Simulation summary

Formula  Space group  System  Functional  Remark  Net spin moment of the cell [μB]  Largest spin moment on one atom [μB]
Na2Nb2Se3S  P3m1, No. 156  neutral vacancy on the sodium sublattice (VNa) (next to 3 S and 3 Se), 32-atom simulation cell  HSE12  doubtful  0.500  0.116
gadolinium disilicate  C2/m, No. 12  indium incorporated on the silicon sublattice (InSi), 1/6 substitution  PBE0  -  41  6.915
In2HfSiO7  Cm, No. 8  lead incorporated on the indium sublattice (PbIn), 1/6 substitution  r2SCAN  -  1  0.252
RbAg2FeV2O8  P-3  neutral Rb-on-Ag antisite, 42-atom cell  r2SCAN  not the ground state  15  4.018